Calculated properties

Within r2SCAN+rVV10, Na3TlLa3YSe8 [R-3m] is found to have a bulk modulus B of 40 GPa. Nb5Tl2Te2 [I4/mmm] was studied in PBEsol, where its bulk modulus B equals 59 GPa. Within r2SCAN, CeUSb2 [P4/mmm] is found to have a theoretical bandgap energy of 0.00 eV. Within r2SCAN, BaCa2N2 [P-3m1] is found to have a cell volume per atom of 20.0 A^3/atom. α-lanthanum metaborate was studied in r2SCAN, where its shear modulus of elasticity equals 56 GPa and its tensile modulus equals 147 GPa. Within r2SCAN+U, Ca7LaCr7SiO32(120) [I222] (on: anion) is found to have an energy of adsorption Ead of H bound to an anion of -2.88 eV. MoFeSi2 [P2_1] was studied in r2SCAN, where its formation energy from the elements equals -0.24 eV per atom. Within r2SCAN+U, brookite titanium(IV) oxide is found to have a shear modulus of elasticity of 92 GPa and a tensile modulus of 242 GPa. As measured, TiO2 (phase not stated) has a Young's modulus of 280 GPa (typical, dense ceramic). As measured, TiO2 (rutile, P42/mnm) has a shear modulus of 111.5 GPa (polycrystal, 298 K).